{"formula": "P at the Σ5 (001) twist grain boundary in fcc Rh", "case": "interstitial, 1.38 solute atoms per nm²", "xc": "DFT-r2SCAN", "remark": "the solute changed the boundary's structure", "minimum P-Rh distance [Å]": 2.30, "Bader charge of the P solute [e]": 0.14, "expansion normal to the boundary relative to the clean boundary [Å]": 0.10}